Within hybrid DFT (HSE06), the (1 0 0) face of Ni5Ge in Cmmm, No. 65 (10.6 Å film) (remark: doubtful: it includes the strain energy of another functional's geometry) is found to have a surface formation energy of 1.8 J m-2.
Within r²SCAN+SOC, a neutral platinum-site vacancy in YPt2Cu in P4/mmm, No. 123 (32-atom cell, from the pure elements) (remark: doubtful: it includes the strain energy of another functional's geometry) is found to have a formation energy of 2.0 eV.